Calculated properties

Sn$_6$SiGeO$_{16}$ in Pmmm; MACE-MPA-0 (machine-learned potential); incompressibility 184 GPa